Crystal & Case & Method & Remark & Energy cost of removing a neutral fluorine atom with all atomic positions fixed [eV] \\
\hline
initially clean asymmetric-dimer Si(100)-p(2×2) with F added to a coverage of 13.5 × 10¹⁴ atoms/cm² & recoil ejection of F from the surface, kick along the outward normal to the F atom, which has 1 F-Si bond to the surface and is outermost, 1.18 nm² cell at 0 K & RPBE on r2SCAN geometries & the same calculation in r2SCAN missed its lab check on differences between elements' cohesive energies & 5.50 \\